DFT results

1. amorphous-state AlF3, ligand transfer F* + Zn(C2H5)2 → C2H5* + ZnF(C2H5), which hands C2H5 to a top Al atom (originally bonded to 5 F), periodic surface cell, 1.39 nm² in area: rev-vdW-DF2//r2SCAN+rVV10 (remark: not checked against measurements; one site of one small amorphous model) most strongly bound state energy found, relative to the isolated reactants -1.19 eV, ΔE from the most strongly bound state found to the isolated products 1.79 eV